Simulation summary

orthorhombic titanium orthosilicate (Cmmm) was studied in r²SCAN, where its average electron effective mass equals 0.92 mₑ.

Pb2SeTe (R-3m) was studied in PBEsol, where its average electron effective mass equals 0.12 mₑ.

Within PBE, Pb3SnTi2O9 (P4/mmm) is found to have an average electron effective mass of 0.69 mₑ.

Within PBEsol, rhombohedral ordered Ge1.5Si1.5N4 (R3) (-1.2% uniaxial strain parallel to [0001]) is found to have an average electron effective mass of 0.37 mₑ.

Within mBJ, orthorhombic Hg4CdSSe4 (Imm2) is found to have an average electron effective mass of 0.05 mₑ.

tetragonal CsNaSe (P4/nmm) was studied in PBEsol, where its average electron effective mass equals 0.32 mₑ.

orthorhombic Ga2Sc2YN5 (Imm2) (+1.6% uniaxial strain parallel to [001]) was studied in r²SCAN, where its average electron effective mass equals 0.36 mₑ.

Within PBE, ScTlS2 (P63/mmc) (+1.2% biaxial strain in the (10-10) plane) (remark: doubtful) is found to have an average electron effective mass of 1.78 mₑ.